DFT results

[DFT (LDA)] NiAl₃ (R3̄m, rhombohedral), biaxially strained by -0.75% in the (0001) plane: near-Fermi-level density of states (DOS, window half-width ≈ 0.2 eV) = 0.294 states/eV per atom, mean magnitude of the group velocity on the Fermi surface = 7.265 10⁵ m/s, E_strain = 0.777 meV atom⁻¹, mean in-plane stress σ_∥ (positive = tensile) = -1.371 GPa
[DFT (LDA)] Ir₂PtNiSi₄ (Pm, monoclinic): near-Fermi-level density of states (DOS, window half-width ≈ 0.2 eV) = 0.238 states/eV per atom
[DFT (PBEsol)] MoCo₂ (Fd3̄m, cubic): near-Fermi-level density of states (DOS, window half-width ≈ 0.2 eV) = 1.679 states/eV per atom, spin polarisation in the vicinity of the Fermi level = -17.37 %, largest local spin magnetic moment μ_spin = 0.521 μ_B
[DFT (r2SCAN)] LuInAl₂As₄ (P4/mmm, tetragonal): near-Fermi-level density of states (DOS, window half-width ≈ 0.2 eV) = 0.286 states/eV per atom
[DFT (PBEsol)] Ag₂Al₃ (P3̄m1, trigonal): near-Fermi-level density of states (DOS, window half-width ≈ 0.2 eV) = 0.326 states/eV per atom
[DFT (PBE)] TiPt2NiSi4 (Pm), +1% uniaxial strain along [010]: near-Fermi-level density of states (DOS, window half-width ≈ 0.2 eV) = 0.565 states/eV per atom, E_strain = 0.464 meV atom⁻¹, σ_uniaxial (tensile > 0) = 0.975 GPa
[r2SCAN+rVV10] Fe₂GaP (P2₁, monoclinic), biaxially strained by +4.5% in the (001) plane: near-Fermi-level density of states (DOS, window half-width ≈ 0.2 eV) = 0.603 states/eV per atom, spin polarisation in the vicinity of the Fermi level = -31.69 %, largest local spin magnetic moment μ_spin = 1.625 μ_B
[DFT (PBEsol)] TaNb₂CN₂ (P3m1, trigonal), biaxially strained by +0.5% in the (0001) plane: near-Fermi-level density of states (DOS, window half-width ≈ 0.2 eV) = 0.402 states/eV per atom, E_strain = 1.162 meV atom⁻¹, mean in-plane stress σ_∥ (positive = tensile) = 3.642 GPa
[DFT (PBE)] CoMn (C2/m): near-Fermi-level density of states (DOS, window half-width ≈ 0.2 eV) = 1.230 states/eV per atom, spin polarisation in the vicinity of the Fermi level = 17.32 %, largest local spin magnetic moment μ_spin = 2.432 μ_B
[DFT (LDA)] 1T-TiSe₂ (P3̄m1, trigonal): near-Fermi-level density of states (DOS, window half-width ≈ 0.2 eV) = 0.320 states/eV per atom, mean magnitude of the group velocity on the Fermi surface = 4.533 10⁵ m/s
[DFT (PBE)] NiAuAg₂In₂ (P3m1, trigonal): near-Fermi-level density of states (DOS, window half-width ≈ 0.2 eV) = 0.296 states/eV per atom
[DFT (PBEsol)] NbGe (Fm3̄m, cubic): near-Fermi-level density of states (DOS, window half-width ≈ 0.2 eV) = 0.731 states/eV per atom, mean magnitude of the group velocity on the Fermi surface = 4.876 10⁵ m/s, G_VRH = 57.36 GPa, aggregate Young's modulus Y (VRH) = 153.3 GPa, second-order elastic constant C11 = 375.4 GPa, second-order elastic constant C12 = 46.39 GPa